When monoclinic NbTa3Ti4Gd4Ca4O28(112) surface (space group #10) is calculated with r2SCAN, the surface energy σ is 1.4 J/m².
When hexagonal ordered Hf0.5Zr0.5N (space group #194) (spin-orbit: if heavy) is calculated with the bands' velocities (r2SCAN, with PBEsol's spin-orbit correction), the plasma frequency ω_p (r²SCAN, with any spin-orbit correction) is 1.68 eV.
When the (311) surface of ZnRh2Se4 (space group Fd-3m) is calculated with r2SCAN+rVV10 (remark: may be polar), the surface energy σ is 1.1 J/m².
When trigonal Ac2O2S (space group #164) (temperature: 300) is calculated with r2SCAN, the largest principal value of the r2SCAN BTE lattice thermal conductivity tensor at 300 K is 13.45 W/mK, the isotope-pure κ_ph at T = 300 K, averaged over directions (BTE, r2SCAN) is 11.85 W/mK, the τ_4ph⁻¹/τ_tot⁻¹ for heat-carrying modes (r2SCAN-BTE, T = 300 K) is 5.8 %, the phonon mean-free-path at a normalised accumulated thermal conductivity of 0.5 at 300 K (Peierls–Boltzmann equation, r²SCAN) is 73.7 nm, the lattice thermal conductivity κ_a at 300 K from r2SCAN BTE calculations is 13.45 W/mK and the lattice thermal conductivity along the b axis at 300 K (BTE, r2SCAN) is 13.45 W/mK.
We ran r2SCAN on trigonal Al6Hf5C9 (space group #164) and found that its shear modulus is 169 GPa and its Young's modulus (Y) is 399 GPa.
When cubic MnHf (space group #221) is calculated with r2SCAN, the enthalpy of formation is 0.0 eV/atom.
We ran rev-vdW-DF2 on rhombohedral Ti2CaO2N2 (space group #166) and found that its calculated bandgap is 0.9 eV.
We ran HSE06 on BaPb4O5 (space group P4/n) and found that its total magnetic moment per atom is 0.0 μ_B/atom.
We ran r2SCAN on rhombohedral TaInBr3 (space group #148) and found that its shear modulus is 8 GPa and its Young's modulus (Y) is 20 GPa.
When trigonal Ti2LiTe4(0001) surface (space group #164) is calculated with r2SCAN+rVV10, the surface energy σ is 0.2 J/m².
When wurtzite-derived orthorhombic SnZnN2 (space group #33) (temperature: 300) is calculated with Boltzmann equation in r2SCAN, the average κ_L (r2SCAN, 300 K) is 44.3 W/mK, the lattice thermal conductivity along the least conductive direction at 300 K (BTE, r2SCAN) is 43.53 W/mK, the κ_L anisotropy (max/min) at 300 K from the r²SCAN phonon BTE is 1.05, the r2SCAN Boltzmann-equation mean phonon linewidth relative to frequency at 300 K is 0.41 % and the off-diagonal fraction κ_OD/κ_L at 300 K (BTE, r2SCAN) is 0.48 %.
We ran r2SCAN on orthorhombic Ga3Co2Mn5V2(312) surface (space group #71) and found that its surface energy σ is 1.8 J/m².